Computed values

Fe4AlGe3 in Im-3m | PBEsol | calculated E<sub>g</sub>: 0.00 eV
LaLuV<sub>2</sub>O<sub>8</sub> in I-4m2, +1% biaxial strain in the (001) plane, other dimensions held | HSE06 | calculated E<sub>g</sub>: 4.63 eV
BiN<sub>2</sub>F<sub>5</sub> in Immm, +2.4% shear strain between [010] and [100] | HSE06+D3(BJ) | calculated E<sub>g</sub>: 4.67 eV
Sr2RuAgSi2 in P-4m2 | HSE06 | calculated E<sub>g</sub>: 0.00 eV
Ga<sub>3</sub>B<sub>2</sub>As<sub>5</sub> in I-4m2, on the lattice of Al3B2As5 | HSE06 | calculated E<sub>g</sub>: 1.00 eV
ZnTe in F-43m, +1.2% uniaxial strain along [110] | HSE06 | calculated E<sub>g</sub>: 2.17 eV; vs observed: unstrained ZnTe (cubic, F-43m): band gap 2.25 eV (300 K)
CrRh<sub>2</sub> in P6<sub>3</sub>/mmc | r2SCAN+rVV10 | calculated E<sub>g</sub>: 0.00 eV
Na<sub>2</sub>CaGeCl<sub>6</sub> in R3, at 0.5 GPa | HSE06 | calculated E<sub>g</sub>: 5.07 eV
Nb<sub>2</sub>MoAl<sub>9</sub> in Fmmm | HSE06 | calculated E<sub>g</sub>: 0.00 eV
LiFeCl<sub>6</sub> in P-1, on the lattice of LiRuCl6 | r2SCAN | calculated E<sub>g</sub>: 0.57 eV
TaRuP in F-43m | HSE06 | calculated E<sub>g</sub>: 1.25 eV
Zn3MoO6 in R3, +1% biaxial strain in the (0001) plane | HSE06 | calculated E<sub>g</sub>: 3.27 eV
AgCoZnGa in F-43m, on the lattice of IrCoZnGa | r2SCAN | calculated E<sub>g</sub>: 0.00 eV
V3Se2 in I4/mmm, on the lattice of Nb3Se2 | rVV10 | calculated E<sub>g</sub>: 0.00 eV
KBO<sub>2</sub> in C2/m | DD-PBE0 | calculated E<sub>g</sub>: 9.33 eV
NaYOsH<sub>6</sub> in F-43m, at 12 GPa | PBEsol | calculated E<sub>g</sub>: 2.89 eV